LaYTl$_2$Te$_3$S (space group Pm, monoclinic)
functional: DFT-LDA
remark: doubtful: it includes the strain energy of another functional's geometry
energy relative to the composition-weighted average of LaYTl$_2$S$_4$ and LaYTl$_2$Te$_4$ in their P2/m forms: 20.59 meV atom⁻¹